Computed values

With r2SCAN meta-GGA, we obtain for ordered Pb<sub>3</sub>SnTe<sub>1.5</sub>S<sub>2.5</sub> (Cm) (remark: doubtful: the cell and its end members may not have kept one structure) an energy of mixing ΔE<sub>mix</sub> (reference states: Pb<sub>3</sub>SnS<sub>4</sub> and Pb<sub>3</sub>SnTe<sub>4</sub>, both in space group R-3m) of 38.58 meV per atom.